Simulation summary

* (11-20)-oriented LiSrP surface (P-6m2, no. 187), 8.5 Å thin film: r2SCAN+D4+SOC electron affinity 2.2 eV
* IrCo2Ni2Al5 (P4mm), (110) surface, 4.1 Å film: optB86b-vdW+SOC largest spin moment on one atom 0.742 μB, largest orbital moment on one atom, in size 0.106 μB
* WPt<sub>6</sub>In (P4/mmm, no. 123): SG4 density of states within about 0.4 eV of the Fermi level 0.654 states/eV per atom
* ZrCo<sub>2</sub>BSi (I4mm, no. 107), Al<sub>B</sub> center, 1/5 substitution: HISS density of states within about 0.4 eV of the Fermi level 0.255 states/eV per atom
* Heusler-type trimanganese silicide: LDA density of states within about 0.4 eV of the Fermi level 1.087 states/eV per atom, spin polarisation near the Fermi level 43.94 %, largest spin moment on one atom 1.652 μB [observed: ordered moment = 0.19 μB (D0_3, for Mn, 4.2 K, B/D sites)]
* BaPbTa<sub>2</sub>O<sub>6</sub> (Cmmm, no. 65), N<sub>O</sub> center (6-fold site), 1/18 substitution: r2SCAN substitution energy 1.9 eV
* CaFePC (P4/nmm, no. 129): PET-OMat-S (machine-learned potential) volume 14 Å³ per atom
* Hf<sub>2</sub>ZrIr<sub>9</sub> (P4/mmm, no. 123), Pd<sub>Ir</sub> center (site 3 of 4), x_Pd = 11.1%: MS-PBEl density of states within about 0.4 eV of the Fermi level 0.683 states/eV per atom
* barium metatantalate (P4/mmm, no. 123), neutral V<sub>O</sub> center (6-fold site), relative to the pure elements, supercell of 36 atoms: r2SCAN formation energy 6.2 eV
* 1T-zirconium ditelluride (P-3m1, no. 164), vanadium incorporated on the zirconium sublattice, 1/9 substitution: r2SCAN+D3(BJ) density of states within about 0.4 eV of the Fermi level 0.307 states/eV per atom, spin polarisation near the Fermi level 30.89 %, net spin moment of the cell 2.05 μB, largest spin moment on one atom 2.099 μB
* Y<sub>4</sub>ZnN<sub>3</sub> (P6<sub>3</sub>/mmc, no. 194), neutral Y<sub>Zn</sub> center, relative to the pure elements, supercell of 48 atoms: HSE06 (remark: doubtful: it includes the strain energy of another functional's geometry) formation energy 1.3 eV
* GaSF, Ge substituting for Ga in a sheet, 1 in 12: r2SCAN electron affinity 5.7 eV